At the r²SCAN level, Ir₄Fe₅ (#139) shows a chroma C* of 0.0, a lightness index L* of 85, a colour coordinate a* of 0.00, a b* value of 0.0, a minimum plasma energy over polarizations of 2.34 eV and an intermediate-to-maximum principal plasma frequency ratio of 0.93. According to r²SCAN, SnMn₃C (#221) has a chroma C* of 2, a lightness index L* of 75.1, a colour coordinate a* of 1, a b* value of 1, a minimum plasma energy over polarizations of 2.43 eV and an intermediate-to-maximum principal plasma frequency ratio of 1. According to r²SCAN, VPuSi₃ (#194) has a chroma C* of 2, a lightness index L* of 75, a colour coordinate a* of -2, a b* value of 1, a minimum plasma energy over polarizations of 0.84 eV and an intermediate-to-maximum principal plasma frequency ratio of 0.99. According to r²SCAN, V₂TiN (#129) has a chroma C* of 4, a lightness index L* of 78, a colour coordinate a* of 0.00, a b* value of 4, a minimum plasma energy over polarizations of 1.93 eV and an intermediate-to-maximum principal plasma frequency ratio of 0.91.